- ferrous pyrophosphate [P-1, triclinic]: r2SCAN+U formation energy from the elements -2.23 eV per atom
- yttrium rhodium platinum silicide (YRhPtSi2) [P4/nmm, tetragonal]: DFT (r2SCAN) formation energy from the elements -1.20 eV per atom